At the r2SCAN on r2SCAN+rVV10 geometries level, an unsupported 2-cation-layer (010) slab cleaved from ferroelectric o-Hf₀.₅Zr₀.₅O₂ (Pca21) (polar axis c, Hf and Zr in alternate planes, with 2 H2O taken up on each face per 27 Å² cell) (remark: the same calculation in r2SCAN+rVV10 missed its lab check) shows a γ_surf (mean of both faces, relative to the crystal and free H2O at 0 K) of -0.1 J/m^2.
According to one-shot HSE06 on r2SCAN+rVV10 orbitals and geometries, an antipolar Pbca HfO₂ (011) slab in vacuum (8 cation layers) (indexed on a 10.0 × 5.2 × 5.0 Å cell, with 3 H2O taken up on each face per 72 Å² cell) (remark: the same calculation in r2SCAN+rVV10 missed its lab check) has a γ_surf (mean of both faces, relative to the crystal and free H2O at 0 K) of 0.5 J/m^2 and a binding energy per adsorbed H₂O relative to the pristine film (negative for favorable binding) of -1.925 eV.
According to LDA on r2SCAN+rVV10 geometries, an antipolar Pbca ZrO₂ (211) slab in vacuum (5 cation layers) (indexed on a 10.1 × 5.3 × 5.1 Å cell, at -1.5% biaxial strain, bare) (remark: not checked against measurements) has a γ_surf (mean of both faces, relative to the equally strained crystal) of 1.4 J/m^2, an energy relative to the unstrained bulk monoclinic (P21/c) phase of 399.2 meV per cation, an energy of the bulk counterpart under the same strain above the strain-free bulk P21/c phase of 21.7 meV per cation and an abs. face-to-face vacuum-level offset of 0.00 eV.